Computed values

| crystal | method | remark | proposed-path barrier height above the adsorbed initial state [eV] |
|---|---|---|---|
| decomposition of SiBrI* into SiI* and Br* over the Mo/Si-terminated (110) facet of MoSi₂ in its tetragonal phase | optB88-vdW//rev-vdW-DF2 | the same calculation in rev-vdW-DF2 missed its lab check; no saddle, as the path falls straight to the products | 0.02 |